First-principles data

| Compound | System | Functional | Si(central)–N(leaving) bond length [Å] | abs(ν_imag) [cm^-1] |
|---|---|---|---|---|
| the second transition state in the aqueous cleavage of the Si-N bond of Si(CH3)(OH)2-NHSiH3 (a cluster model of SiCN) by water (helped by NH3) | 3 further explicit waters, etchant at 1 mol/L, associative path; at this point: H transfer | B3LYP-D4/C-PCM | 1.924 | 1068 |